Simulation summary

[DD-PBE0 on HSE06 geometries] alpha-alumina (space group R3̄c), calcium–silicon defect pair (Ca_{Al}–Si_{Al}), charge +1, spin 1/2, about C1 symmetry, nucleus: Ca with 6 O at 2.06 to 2.36 Å, part of the defect, 4.07 Å from the atom with the most spin (remark: the isotropic part lacks core polarization): isotropic ⁴³Ca hyperfine coupling a = -12.7 MHz, axial ⁴³Ca hyperfine coupling b (A∥ = a + 2b) = -3.38 MHz
[HSE] SiO₂ on polar 4H-SiC surfaces, added F atom (bonded to 1 Si at 1.75 Å; 0.6 Å into the amorphous SiO2 from the interface at the Si face (0001) of 4H-SiC) at an O vacancy with added F (charge -1; 0.8 Å into the amorphous SiO2 from the interface at the Si face (0001) of 4H-SiC) in a stack (remark: one small model of the interface; the passivant doesn't stay bonded at the defect): intrinsic-atomic-orbital (IAO) charge of F (ground state) = -0.56 e